According to r²SCAN+rVV10, P-4m2 AlGaAs2(112) [zincblende (110)] on top of F-43m HoNiSb(110) has a work of separation per unit area of 1.39 J/m^2, a shortest film–substrate distance of 2.37 Å and an interface dipole of 0.94 eV.
According to r²SCAN+rVV10, Bi(0001) on NiSi2(111) (fluorite structure) has an interface separation energy of 0.67 J/m^2, a Young's contact angle of 0 degrees and an interfacial separation of 2.56 Å.
At the r²SCAN+rVV10 level, P63/mmc ZrNi3(0001) on P63/mmc Pt2B(0001) shows a work of separation per unit area of 4.34 J/m^2, a shortest film–substrate distance of 2.47 Å and a work function of the film minus that of the substrate of -0.75 eV.
According to r²SCAN+rVV10, P-4m2 Ga2AsP(100) [zincblende (110)] on P-3m1 SrMg2Bi2(10-11) has a work of separation per unit area of 0.61 J/m^2, a shortest film–substrate distance of 2.47 Å and an interface dipole of 1.06 eV.
At the r²SCAN+rVV10 level, R-3m Bi(01-12) on top of Pmmn Cu3Sn(100) shows a work of separation per unit area of 1.06 J/m^2, a shortest film–substrate distance of 2.82 Å and a work function of the film minus that of the substrate of -0.85 eV.
According to r²SCAN+rVV10, Immm Sr2PdO3(001) on top of I41/amd Mg2NF(101) has a work of separation per unit area of 1.00 J/m^2, a shortest film–substrate distance of 2.02 Å and an interface dipole of -0.81 eV.
At the r²SCAN+rVV10 level, Re(0001) on MoN(10−11) (δ-MoN structure) shows an interface separation energy of 4.74 J/m^2, a W_adh (upper limit 2 × metal surface energy) of 4.74 J/m^2, a Young's contact angle of 61 degrees and an interfacial separation of 2.00 Å.
According to r²SCAN+rVV10, CuZn(110) on WC-ended W2C(110) (ζ-Fe2N structure) has an interface separation energy of 3.23 J/m^2, a W_adh (upper limit 2 × metal surface energy) of 3.23 J/m^2, a Young's contact angle of 0 degrees and an interfacial separation of 1.53 Å.
According to r²SCAN+rVV10, P63mc AlN(10-10) on top of P63mc GaN(10-10) has a work of separation per unit area of 4.43 J/m^2, a shortest film–substrate distance of 1.88 Å and an interface dipole of -0.44 eV.
At the r²SCAN+rVV10 level, P4/mmm Ba2Nb5O9(001) on top of P-3m1 Ag2F(10-10) shows a work of separation per unit area of 1.99 J/m^2, a shortest film–substrate distance of 2.57 Å and a work function of the film minus that of the substrate of -2.84 eV.
According to r²SCAN+rVV10, P-3m1 BaMg2Sb2(0001) on top of R3m InSe(0001) has a work of separation per unit area of 0.32 J/m^2, a shortest film–substrate distance of 3.06 Å and an interface dipole of -0.30 eV.
At the r²SCAN+rVV10 level, P4/nmm ZrSiS(001) on top of P6/mmm TiB2(0001) shows a work of separation per unit area of 3.43 J/m^2, a shortest film–substrate distance of 2.39 Å and a work function of the film minus that of the substrate of 0.02 eV.